Compound & Symmetry & Method & Highest spin magnetic moment among all atomic sites [μB] \\
\hline
HfVF6 & Fm-3m & r2SCAN meta-GGA & 2.416 \\